Compound; Space group; System; Functional; Remark; Electron affinity [eV]
monoclinic MgZn3SSe3; #8; (010) surface plane, 8.0 Å film; LDA; -; 4.0
tetragonal ordered Sn0.5Ge0.5Se2; #112; (101) surface plane, 5.0 Å film; r2SCAN; -; 4.4
monoclinic W2SnS5Te; #8; 2D sheet, 1 layer; MS-PBEl; doubtful; 5.3
rhombohedral HoOF; #166; (0001) surface plane, 6.3 Å film; HSEsol; -; 1.5